optB88-vdW gives trigonal YGe2InTe5 (space group P3m1, no. 156) a calculated band gap of 0.19 eV.

HSE06@PBE predicts that trigonal Ga3PAs2 (space group P3m1, no. 156) has a calculated band gap of 1.62 eV.